crystal, case, theory, remark, result
siloxane-bridged α-quartz SiO₂(0001) with 1.4 HCl/nm² adsorbed on the bare surface, surface area of 1.44 nm² per cell, r2SCAN+rVV10, "a rebuilt layer, which a real surface needn't reach; from a provisional projection", "baseline mean ICOHP per surviving Si–O back bond, prior to modification, surface Si that goes on to bond 1 added Cl -9.12 eV; bond-averaged ICOHP for intact back bonds from surface Si with 1 added Cl to neighboring O, after modification -8.81 eV"
"monoclinic HfO₂, space group P21/c", at the equilibrium lattice parameters, GGA-PBEsol, -, "smallest pseudocubic lattice constant 5.098 Å; pseudocubic lattice parameter b_pc, with a_pc ≤ b_pc ≤ c_pc 5.175 Å; longest cell edge in the pseudocubic setting 5.272 Å"